We ran RPBE on r²SCAN+rVV10 geometries on a ferroelectric Pca2_1 HfO2(111) film sandwiched between Ru(0001) electrodes under short-circuit conditions (6 cation planes thick, hcp Ru strained to fit the film, abrupt single-domain model, polarization counted from cubic fluorite, with 1/2 H added for each outermost cation at its top interface, polarized toward the top interface) (remark: not checked against measurements; includes any change in the interface's reconstruction) and found that its H incorporation energy at the interface vs. the stoichiometric interface and H2 at 0 K (uncorrected) is -0.34 eV per H added.
When a ferroelectric Pca2_1 ZrO2(111) film sandwiched between Ru(0001) electrodes under short-circuit conditions (6 cation planes thick, hcp Ru strained to fit the film, abrupt single-domain model, polarization counted from cubic fluorite, with 1/2 H added for each outermost cation at its top interface, polarized toward the top interface) is calculated with RPBE on r²SCAN+rVV10 geometries (remark: not checked against measurements; includes any change in the interface's reconstruction), the H incorporation energy at the interface vs. the stoichiometric interface and H2 at 0 K (uncorrected) is -0.30 eV per H added.
When the Ir(111)/Pca2_1-Hf0.5Zr0.5O2(111)/Ir(111) junction in short circuit (6 cation planes thick, ordered alloy, fcc Ir strained to fit the film, abrupt single-domain model, polarization counted from cubic fluorite, with 1/2 H added for each outermost cation at its top interface, polarized toward the top interface) is calculated with PBEsol on r²SCAN+rVV10 geometries (remark: not checked against measurements; includes any change in the interface's reconstruction), the H incorporation energy at the interface vs. the stoichiometric interface and H2 at 0 K (uncorrected) is -0.41 eV per H added.